First-principles data

[PBE+D3(BJ)] Ga2SeS (No. 156), nanosheet, 2 layers (remark: doubtful): electron affinity χ = 3.76 eV
[PBEsol] VTiGeSi3 (No. 5), (100)-oriented surface, 6.2 Å film: density of electronic states g(E) within roughly 0.2 eV on either side of the Fermi level = 0.692 states/eV per atom
[r2SCAN] AlGaTeO6 (No. 113), (100)-oriented surface, 9.1 Å film: ionization potential = 8.11 eV
[optB88-vdW] SnTaSe4 (No. 10), nanosheet, 2 layers: cleavage energy = 0.38 J/m^2
[r2SCAN] In2O3 (C2/m), (100) surface, 17.4 Å film: ⟨d_NN⟩ = 2.090 angstrom, slab thickness d between the centres of the outermost atoms = 16.08 angstrom, minimum nearest-neighbour distance = 2.049 angstrom
[LDA] HgS, (110) film, about 10 Å thick, with Se for the outermost S: calculated E_g^dir = 0.356 eV
[SCAN] MoTaGe2Si2, (100) surface slab, about 8 Å thick (on the ordered crystal's own axes), with C for the outermost Ge: density of electronic states g(E) within roughly 0.2 eV on either side of the Fermi level = 0.454 states/eV per atom
[r2SCAN] scheelite WSrO4 (No. 88), (001)-oriented surface, 11.8 Å film: ⟨d_NN⟩ = 1.922 angstrom, slab thickness d between the centres of the outermost atoms = 10.80 angstrom, minimum nearest-neighbour distance = 1.774 angstrom